DFT results

Task: estimate the r²SCAN result for an interstitial Cu atom in rock-salt magnesium monosulfide.
Answer: lattice volume expansion due to a single copper interstitial 19.0 Å3 and change in total magnetic moment of the cell on adding one Cu atom 0.00 μ_B

Task: estimate the r²SCAN result for an interstitial Cu atom in Mg6Ti9N16 [P2/m, no. 10].
Answer: lattice volume expansion due to a single copper interstitial -1.0 Å3 and change in total magnetic moment of the cell on adding one Cu atom 0.00 μ_B

Task: estimate the r2SCAN+rVV10 result for an interstitial Cu atom in Cd14TiSe16 [P-42m, no. 111].
Answer: lattice volume expansion due to a single copper interstitial 5.8 Å3 and change in total magnetic moment of the cell on adding one Cu atom 0.92 μ_B

Task: estimate the r²SCAN result for interstitial Cu in CaBi2O6 [Pnma].
Answer: lattice volume expansion due to a single copper interstitial 24.0 Å3 and change in total magnetic moment of the cell on adding one Cu atom 1 μ_B